formula  symmetry  functional  remark  net spin moment [μ_B/atom]
monoclinic KNbS2  P2_1/m, no. 11  r2SCAN+rVV10  the magnetic order is undecided  0.0
monoclinic LiNb3O5F6  C2/c, no. 15  r2SCANh  -  0.0
orthorhombic Ga2GeO5  Pbcm, no. 57  r²SCAN  -  0.0
tetragonal silver(II) oxide (AgO)  P4_2/mmc, no. 131  HSE  -  0.0
monoclinic LiSi3As3  C2/m, no. 12  r2SCAN+rVV10  -  0.0
NiAs-type magnesium selenide  -  r²SCAN  -  0.0
NaCu2AsS4  Pmn21  r²SCAN  -  0.0
trigonal La2AlBr3  P-3m1, no. 164  r²SCAN  the magnetic order is undecided  0.1
tetragonal CoNi4  I4/m, no. 87  r²SCAN  -  1.0
cubic MnFeCo2  Fm-3m, no. 225  r²SCAN  -  2.3
rhombohedral Sc5Hf3N8  R-3m, no. 166  r²SCAN  -  0.0
orthorhombic RuTa4Te4  Ibam, no. 72  vdW-DF3-opt2  -  0.0
orthorhombic LaV2B6  Immm, no. 71  r²SCAN  -  0.0
hexagonal Mo4BP3  P6_3/mmc, no. 194  GGA-PBEsol  -  0.0
cubic Be4IrO7  F-43m, no. 216  r²SCAN  -  0.0
rhombohedral HfOs2Ir2Ga3  R3m, no. 160  GGA-PBEsol  -  0.0